Calculated properties

r2SCAN+rVV10 gives Cu2HgI3Br in Cm a mean Bader basin volume (Cu) of 16.3 Å³, a mean Bader basin volume (Hg) of 27.4 Å³, a mean Bader basin volume (I) of 40.4 Å³ and a mean Bader basin volume (Br) of 33.8 Å³. r²SCAN gives Ir2Ni4Fe in C2/m, monoclinic a mean Bader basin volume (Fe) of 9.4 Å³, a mean Bader basin volume (Ni) of 10.5 Å³ and a mean Bader basin volume (Ir) of 16.3 Å³. r²SCAN predicts that Sc2FeAuC in P4/mmm has a mean Bader basin volume (Sc) of 10.4 Å³, a mean Bader basin volume (Fe) of 14.3 Å³, a mean Bader basin volume (Au) of 29.2 Å³ and a mean Bader basin volume (C) of 13.4 Å³. r2SCAN+U gives NiCr5O9 in P-3 a mean Bader basin volume (Ni) of 8.6 Å³, a mean Bader basin volume (Cr) of 7.5 Å³ and a mean Bader basin volume (O) of 11.0 Å³.